At the PBE level, Ge2 Se3 Sn1 (P$\bar{3}$m1) (-0.5% biaxial strain in the (0001) plane) shows a strain normal to the (0001) plane of 0.424 %.